Simulation summary

Formula	Symmetry	measured	Functional	Magnetic moment [μB/atom]
LaBS3	#33	-	DFT-HSE06	0.00
MgAuGa2	#186	-	DFT-r2SCAN	0.00
HfB	#55	-	DFT-PBE	0.00
Mg5Ir2Pt	#123	-	DFT-r2SCAN	0.00
tetragonal BaNi2As2	-	-	DFT-r2SCAN	0.00
RbZrS2	#166	-	r2SCAN+rVV10	0.00
Y2CoPa4O14	#12	-	r2SCAN+U	0.00
ScSbO4	#65	-	DFT-PBE	0.00
ilmenite-type MnGeO3	-	-	r2SCAN+U+rVV10	0.00
Hf2SnO6	Pbcn	-	DFT-r2SCAN	0.00
LuCo2Si2	#139	-	DFT-r2SCAN	0.00
BaMnON	#129	-	DFT-r2SCAN	0.00
Ti5Sn2Si	#140	-	DFT-PBEsol	0.00
KCuP	#194	-	r2SCAN+rVV10	0.00
La6NiZnSn	#71	-	DFT-r2SCAN	0.00
CaPt2Pb	#194	-	r2SCAN+rVV10	0.00
Fe2IrPt	P4/mmm	-	DFT-PBE	0.00
NbBr4	#43	-	r2SCAN+D4	0.00
LiMnCrF6	#149	LiMnCrF6 (phase not stated): saturation moment per atom = 0.456 μB (4.2 K)	DFT-r2SCAN	0.22
MnOsF6	R-3	-	r2SCAN+U	0.38
ZrNbP	#62	-	DFT-r2SCAN	0.00
Sc3Fe2Si3	#63	-	DFT-PBE	0.00
KFeF4	#36	-	r2SCAN+rVV10	0.00
Na4BaBi2	#166	-	r2SCAN+rVV10	0.00
Ni6MnO8	#8	-	r2SCAN+U	0.20
LaVGe	#139	-	DFT-r2SCAN	0.00
CsVCl6	#216	-	DFT-r2SCAN	0.00
YZrI6	#155	-	r2SCAN+rVV10	0.00
Li4SbS2I3	P21	-	r2SCAN+D4	0.00
BaMgMo2O8	#15	-	DFT-HSE06	0.00
AgPdF3	#62	-	DFT-r2SCAN	0.00
Rb4F7	#197	-	DFT-r2SCAN	0.27